Calculations on trigonal AlIn2P3 in P3m1, #156 with PET-MAD-S 1.6+D3(BJ) (machine-learned potential) yield a minimum optical phonon frequency ω_min at the Γ point (imaginary modes negative) of 51.37 cm-1.

Calculations on IrSi in P213 with SevenNet-0 (machine-learned potential) yield a minimum optical phonon frequency ω_min at the Γ point (imaginary modes negative) of 91.12 cm-1.

Calculations on wurtzite indium monoantimonide (+1.6% biaxial strain in the (0001) plane) with MACE-MPA-0+D3(BJ) (machine-learned potential) yield a minimum optical phonon frequency ω_min at the Γ point (imaginary modes negative) of 34.31 cm-1.

Calculations on tetragonal Al2CuNi in P4/mmm, #123 with SevenNet-0 (machine-learned potential) (remark: doubtful: it relaxed to a cell whose proportions differ from the given one's by over 8%) yield a minimum optical phonon frequency ω_min at the Γ point (imaginary modes negative) of 69.42 cm-1.

Calculations on tetragonal AgCu2La2 in P4/mbm, #127 with MACE-MPA-0 (machine-learned potential) yield a minimum optical phonon frequency ω_min at the Γ point (imaginary modes negative) of 47.69 cm-1.

Calculations on monoclinic AgIn2Au3 in C2/m, #12 with PET-OMAD-S (machine-learned potential) (remark: doubtful: it relaxed to a cell whose proportions differ from the given one's by over 8%) yield a minimum optical phonon frequency ω_min at the Γ point (imaginary modes negative) of -33.95 cm-1.

Calculations on trigonal ordered Hg0.5Zn0.5S in P3m1, #156 (-1.6% uniaxial strain along [0001]) with GGA-PBE yield a minimum optical phonon frequency ω_min at the Γ point (imaginary modes negative) of 37.67 cm-1.

With PBE+D3(BJ), we obtain for hexagonal ordered In0.5Ga0.5S0.5Se0.5 in P-6m2, #187 (+1.5% biaxial strain in the (0001) plane) a minimum optical phonon frequency ω_min at the Γ point (imaginary modes negative) of 20.84 cm-1.

With GGA-PBEsol, we obtain for hexagonal ordered Ge0.75Si0.25 in P-6m2, #187 a minimum optical phonon frequency ω_min at the Γ point (imaginary modes negative) of 48.75 cm-1.

Calculations on monoclinic ordered Mg0.5Zn0.5MoO4 in P2, #3 with PET-OMat-S (machine-learned potential) yield a minimum optical phonon frequency ω_min at the Γ point (imaginary modes negative) of 97.50 cm-1.

With GGA-PBEsol, we obtain for trigonal InScBN3 in P3m1, #156 a minimum optical phonon frequency ω_min at the Γ point (imaginary modes negative) of -528.2 cm-1, a mean high-frequency relative permittivity of 11.25 and an orientationally averaged refractive index in the long-wavelength limit of 3.354.

Calculations on trigonal ordered Si0.5Ge0.25Sn0.25 in P3m1, #156 (-1.5% biaxial strain in the (0001) plane) with r²SCAN yield a minimum optical phonon frequency ω_min at the Γ point (imaginary modes negative) of 56.91 cm-1.

Calculations on LiCuCl2 in P4/mmm with optB88-vdW yield a minimum optical phonon frequency ω_min at the Γ point (imaginary modes negative) of 44.99 cm-1.

Calculations on monoclinic BaNCSCl in P2_1/m, #11 (+3% uniaxial strain along [010], other dimensions held) with GGA-PBE yield a minimum optical phonon frequency ω_min at the Γ point (imaginary modes negative) of 54.03 cm-1, a mean high-frequency relative permittivity of 3.247 and an orientationally averaged refractive index in the long-wavelength limit of 1.802.

With MACE-MPA-0 (machine-learned potential), we obtain for LuScO3 in R3m a minimum optical phonon frequency ω_min at the Γ point (imaginary modes negative) of 110.3 cm-1.

Calculations on trigonal B2NAs in P3m1, #156 with GFN1-xTB (tight binding) yield a minimum optical phonon frequency ω_min at the Γ point (imaginary modes negative) of 202.2 cm-1.

Calculations on zinc-blende InP in F-43m (+2% biaxial strain in the (001) plane, other dimensions held) with GGA-PBEsol yield a minimum optical phonon frequency ω_min at the Γ point (imaginary modes negative) of 282.0 cm-1.

With GGA-PBE, we obtain for cubic ordered K0.5Rb0.5Au in Fm-3m, #225 (-2.4% biaxial strain in the (001) plane, other dimensions held) a minimum optical phonon frequency ω_min at the Γ point (imaginary modes negative) of 32.76 cm-1.

With PET-MAD-S 1.6+D3(BJ) (machine-learned potential), we obtain for zinc-blende cadmium(II) telluride in F-43m, #216 (+2% biaxial strain in the (111) plane) a minimum optical phonon frequency ω_min at the Γ point (imaginary modes negative) of 133.4 cm-1.

With PET-OMAD-S (machine-learned potential), we obtain for tetragonal Pb3Si in P-4m2, #115 a minimum optical phonon frequency ω_min at the Γ point (imaginary modes negative) of 24.91 cm-1.

Calculations on orthorhombic Mo2W in Fmmm, #69 (+1.5% biaxial strain in the (001) plane, other dimensions held) with GGA-PBE yield a minimum optical phonon frequency ω_min at the Γ point (imaginary modes negative) of 123.3 cm-1.

Calculations on tetragonal ordered YSc0.5Al0.5N2 in I4/mmm, #139 with SevenNet-l3i5 (machine-learned potential) yield a minimum optical phonon frequency ω_min at the Γ point (imaginary modes negative) of -257.8 cm-1.

With GGA-PBE, we obtain for tetragonal GaIn2As3 in I-4m2, #119 (-0.8% biaxial strain in the (001) plane) a minimum optical phonon frequency ω_min at the Γ point (imaginary modes negative) of 49.09 cm-1.

With MACE-MPA-0 (machine-learned potential), we obtain for orthorhombic Cu3AgCo in Imm2, #44 a minimum optical phonon frequency ω_min at the Γ point (imaginary modes negative) of 82.57 cm-1.

With MACE-MPA-0 (machine-learned potential), we obtain for Na6CS in P-6m2 a minimum optical phonon frequency ω_min at the Γ point (imaginary modes negative) of 54.32 cm-1.

Calculations on orthorhombic Ni9Pt2Pd in Cmmm, #65 with EAM (force field) yield a minimum optical phonon frequency ω_min at the Γ point (imaginary modes negative) of 66.27 cm-1.

With MACE-MPA-0+D3(BJ) (machine-learned potential), we obtain for trigonal ordered CuGa0.5Al0.5O2 in P-3m1, #164 a minimum optical phonon frequency ω_min at the Γ point (imaginary modes negative) of 60.37 cm-1.

Calculations on Li2ClBr in P3m1 with optB88-vdW yield a minimum optical phonon frequency ω_min at the Γ point (imaginary modes negative) of 60.38 cm-1.

With GFN1-xTB (tight binding), we obtain for InGa5P3As3 in P3m1 a minimum optical phonon frequency ω_min at the Γ point (imaginary modes negative) of 29.88 cm-1.

Calculations on SnSi3 in R3m with PET-MAD-S 1.6 (machine-learned potential) yield a minimum optical phonon frequency ω_min at the Γ point (imaginary modes negative) of 79.57 cm-1.

Calculations on rhombohedral ordered CdSn0.5Ge0.5O3 in R3, #146 (on the lattice of Cu2SnGeO6) with PET-OMat-S (machine-learned potential) yield a minimum optical phonon frequency ω_min at the Γ point (imaginary modes negative) of 79.03 cm-1.

With vdW-DF2, we obtain for cubic ordered Rb0.5K0.5CdF3 in Fm-3m, #225 a minimum optical phonon frequency ω_min at the Γ point (imaginary modes negative) of -96.12 cm-1.